clean Ru(0001) vs. SiOCH modelled as methylated a-SiO2 with 2.8 Si-CH3/nm² and 1.4 OH/nm², initial uptake of RuO4 after the inhibitor acetylacetone (enol) (100 Pa; a layer with a one-molecule gap in each cell wherever it stays), p_precursor = 10 Pa by transition-state theory on rev-vdW-DF2//r²SCAN+rVV10 (no better than guessing on published processes) (remark: this method missed its lab check on sticking probabilities; first steps on ideal surfaces, not a film's selectivity; one patch of a glass that a learned potential made; the slab may have a lower form; this approach missed its lab check on selectivity; uptake on Ru(0001) may be too high; uptake on SiOCH may be too low) -> log10(R_Ru(0001)/R_SiOCH) for uptake at 150 °C 13.8, log10(R_Ru(0001)/R_SiOCH) for uptake at 250 °C 11.9, log10(R_Ru(0001)/R_SiOCH) for uptake at 350 °C 10.6
amorphous SiO2 with 4.1 OH per nm², C atom (in C6H20AlN3; bonded to 3 H and N; C-N 1.49 Å; one of 4 alike) of reacted Al(NMe2)3 (turned into C6H20AlN3 (with H2 from the slab, on O)), coverage 0.69 per nm² by HSE06 ΔSCF on r²SCAN+rVV10 geometries (remark: not checked against measurements; one small patch, and a learned potential made the glass; the surface is metastable, as it has a lower form; other products may be lower) -> shift in carbon 1s binding energy from that of C bonded to 3 H and N in vapor-phase tris(dimethylamino)aluminum (TDMAA) 0.85 eV
aniline adsorbed on GaN(0001), with OH on three in four of the top Ga atoms and H2O on the rest, coverage 0.95 per nm², intact by r²SCAN+rVV10 (remark: the slab has an unscreened polarization field; the surface is metastable, as it has a lower form; at best metastable, as a reacted form is lower in r2SCAN+rVV10) -> surface deformation energy 0.13 eV, energy cost of distorting the adsorbate from its free geometry to its adsorbed geometry 0.07 eV, interaction energy (E_int) of the distorted fragments, adsorbate and surface -0.94 eV, non-local dispersion part of the adsorption energy -0.34 eV
a-In–Ga–Zn–O with cation ratio In:Ga:Zn = 3:1:2, O atom (neighbours Ga at 1.86 Å (which has 3 O), Zn at 1.89 Å (4 O), In at 2.12 Å (5 O); 2.38 Å from the defect) at an O vacancy holding one H (charge -1; as H on metal; the missing O was bonded to 2 In and 1 Ga; nearest metals In at 2.0 Å, In at 2.3 Å, Ga at 2.4 Å, Ga at 3.0 Å and Zn at 3.5 Å) by DFT (r2SCAN) (remark: not checked against measurements; a learned potential made the glass; metals trap two of the electrons, and in HSE06 such forms are almost never as stable as charge +1; without the cell's charged background, about 0.2 eV higher per unit of positive charge; with the core hole its sign may differ) -> O 1s binding energy shift in the initial-state approximation, relative to the O mean in the pristine film -0.40 eV, initial-state oxygen 1s core-electron binding energy minus that of the same atom without the defect -0.90 eV
GaCl2(H2O)-SbH2 in water, pre-attack state, target bond denoted by the dash by ωB97M-V/SMD//B3LYP-D4 -> Ga-Sb Wiberg bond order (bond to the leaving group) 1, IAO net charge q(Ga) of the central atom 0.66 e, IAO charge on the leaving Sb 0.21 e, HOMO energy -8.748 eV, LUMO energy (may be a diffuse state) 0.422 eV
gas-phase reaction Ru(hfac)2(CO)2 → Ru(hfac)(CO)2 + hfac, hfac: hexafluoroacetylacetonate by PBE0-D3(BJ) (remark: not checked against measurements) -> reaction enthalpy at 298 K 322.2 kJ/mol, molar reaction entropy at 298 K, 1 bar 240 J/(mol K)
indium gallium zinc oxide (InGaZnO4) in #10, Zn antisite on the Ga site, ordered cations, ground-state configuration in each charge state by DD-r²SCAN (remark: the supercell may bias an open shell's anisotropy; not checked against measurements) -> algebraically smallest eigenvalue of Pij, the elastic dipole tensor, in the 0 charge state (positive if the crystal expands) 3.5 eV, median of the three elastic dipole tensor eigenvalues for the defect with charge 0 (positive when the crystal tends to expand) 4.4 eV, largest principal value of the elastic dipole tensor in charge state 0 (positive for lattice expansion) 5.9 eV
CH3OH_ad on the ruthenium (0001) facet already bearing Cp ligands at a surface density of 1.9 nm⁻², simulation cell of 1.59 nm² in the surface plane by r²SCAN+rVV10//rev-vdW-DF2 (remark: the same calculation in rev-vdW-DF2 missed its lab check on clean surfaces) -> surface binding energy of the adsorbate, Eb (negative if bound) -0.76 eV
reaction Al(CH3)(Cp)* → Al(CH3)* + (Cp)* on Al/Sc-terminated Al3Sc(111) by rev-vdW-DF2 (remark: this method puts whole depositions too far uphill) -> surface reaction energy ΔE, each adsorbate in its own cell -0.92 eV
tetragonal (P42/nmc) HfO2 with Si on 6.25% of the cation sites, clamped to the polar phase's (111) plane at +3% biaxial strain, in its own lowest orientation, one quasi-random Hf30Si2O64 cell by r²SCAN+rVV10 (remark: the tetragonal cell is distorted, and is tetragonal only on average) -> mass density 9.924 g cm⁻³, effective polar phonon frequency 268 cm-1
ion-pair production in the gas phase (e + SiF3Br → SiF3⁺ + Br⁻ + e) by PBE0-D3(BJ)//ωB97X-D3(BJ) (remark: not checked against measurements) -> minimum energy thermochemically required for the reaction at 0 K 10.14 eV
pair of neutral Cr and Zr atoms in vacuum, lowest electronic state found, relative to the separated-atom limit by scalar-relativistic Hartree-Fock (remark: not checked against measurements) -> pair potential V(r) at r = 0.25 Å 9907.6 eV, pair potential V(r) at r = 0.3 Å 6595.2 eV, pair potential V(r) at r = 0.35 Å 4397.8 eV, pair potential V(r) at r = 0.4 Å 3040.7 eV, pair potential V(r) at r = 0.45 Å 2186.6 eV, pair potential V(r) at r = 0.5 Å 1607.1 eV
*CH2CCH2 → *CH2CCH + *H on the Al/Ir-terminated IrAl(110) facet by rev-vdW-DF2 (remark: not checked against measurements) -> surface reaction energy ΔE, each adsorbate in its own cell -0.72 eV
monoclinic (P21/c) Hf0.5Zr0.5O2 with Ba on 3.12% of the cation sites and compensating vacancies on 1.56% of the O sites, clamped to the polar phase's (111) plane at -1% biaxial strain, in its own lowest orientation, one quasi-random Zr16Hf15BaO63 cell by DFT (PBEsol) (remark: not checked against measurements; the monoclinic phase is strongly distorted) -> average low-frequency dielectric constant at constant strain 26.7, static relative permittivity perpendicular to the film, strain fixed, long axis ~55° and twofold axis ~55° from the normal, normal in its acute angle 27.2, mean high-frequency relative permittivity 5.10, smallest principal static relative permittivity, strain-clamped 19.6, intermediate principal static κ at fixed strain 26.5, largest principal static relative permittivity ε^S 34.1
a-Si3N4 with 4.3 NH2/nm² and 4.3 NH/nm², reaction N-H* + Hf(NMe2)4 → N-Hf(NMe2)3* + HNMe2 (Hf(NMe2)4 = tetrakis(dimethylamido)hafnium) at a full inhibitor layer of HCOOH (bound by HCOOH + NH2* → CHO2* + NH3; 4.3 per nm²), less one molecule per cell,, lateral cell area: 1.16 nm² by HSE06-D3(BJ)//r²SCAN+rVV10 (remark: not checked against measurements; its edge-sharing tetrahedra may be unusually reactive; one patch of a glass that a learned potential made; the slab has a lower form) -> ΔE_rxn (separated reactants → adsorbed products) -1.08 eV
amorphous In-Ga-Zn oxide (In:Ga:Zn = 4:2:3), O atom (bonded to 2 In and 2 Zn; 3.04 Å from the defect) at an O vacancy holding one H (charge +1; as H on metal; the missing O was bonded to 3 In and 1 Zn; nearest metals In at 2.1 Å, In at 2.3 Å, Zn at 2.4 Å, In at 2.7 Å and Zn at 3.1 Å) by LAK on r²SCAN geometries (remark: such values missed their lab check; a learned potential made the glass) -> ¹⁷O C_Q 2.29 MHz
clean W(110) surface, C atom (bonded to H and 2 C) of intact adsorbed RuCp2, 0.88 nm⁻² coverage by RPBE ΔSCF on r²SCAN+rVV10 geometries (remark: not checked against measurements; partly dissociated, with a bond stretched by over 18%) -> C 1s core-level shift relative to C bonded to H, 2 C and Ru in gas-phase RuCp2 (adsorbate-free surface's work function added) -1.11 eV
the gas-phase reaction SnCl3(OSiH3) → SnCl2(OSiH3) + Cl by ωB97M-V//PBE0-D3(BJ) -> BDE_298 353.9 kJ/mol, Gibbs free energy change of the reaction at 298 K and 1 bar 312 kJ/mol, Gibbs free energy change of the reaction at 500 K and 1 bar 282 kJ/mol, Gibbs free energy change of the reaction at 700 K and 1 bar 253 kJ/mol
the gas-phase reaction Ga(Me-amd)3 + H2O → Ga(OH)(Me-amd)2 + HMe-amd, Me-amd: N,N'-dimethylacetamidinato by PBE0-D3(BJ) (remark: not checked against measurements; the saddle lies below the separated products; the reactants first form a complex; the barrier from the reactants' complex may be much higher) -> enthalpy of activation at 298 K (one step, relative to separated reactants) -57.6 kJ/mol, entropy change from separated reactants to the transition state of one step (298 K, 1 bar) -210 J/(mol K)
CH3NCNCH3 adsorbate on CoSi2(111), Si-terminated by detailed balance with unit sticking on rev-vdW-DF2 (remark: this method missed its lab check on binding energies) -> log10 k_des(200 °C) in s⁻¹ -6.4, log10 k_des(300 °C) in s⁻¹ -2.0, log10 k_des(400 °C) in s⁻¹ 1.0
lithium barium antimonide (Li4Ba3Sb4) in #71, structure optimized with r2SCAN, axes chosen so that c > b > a by r²SCAN + spin-orbit coupling (remark: without dispersion, so weakly bound layers or chains may lie too far apart; its Fermi surface is small, so slight doping could change this greatly; it has a gap, or nearly one, in some functional, so may be no metal) -> specific Sharvin conductance, (111) plane 0.0270 ×10¹⁵ S/m²
amorphous In-Ga oxide (In:Ga = 1:1), O atom (bonded to 2 In and 1 Ga; 2.73 Å from the defect) at interstitial H (charge -1; as H on metal; nearest metals In at 1.8 Å, Ga at 2.1 Å, In at 2.3 Å, Ga at 3.3 Å and In at 3.4 Å) by LAK on r²SCAN geometries (remark: such values missed their lab check; a learned potential made the glass; usually not the lowest form at this charge) -> ¹⁷O C_Q 5.01 MHz
gaseous HfF4(thf), name: tetrafluoro(tetrahydrofuran)hafnium by ωB97M-V//ωB97X-D3(BJ) (remark: not checked against measurements; the ion is at best metastable; a dipole-bound anion wouldn't show in this basis) -> adiabatic electron affinity EA_ad -0.42 eV
the reaction WOCl3* → WCl3* + O* on Si-terminated tetragonal WSi2(112) by r²SCAN+rVV10//rev-vdW-DF2 (remark: the same calculation in rev-vdW-DF2 missed its lab check; the surface itself rearranges; the saddle has no imaginary mode on a rigid slab; further bonds break past the saddle) -> intrinsic activation energy of the surface step, from the adsorbed reactant 0.14 eV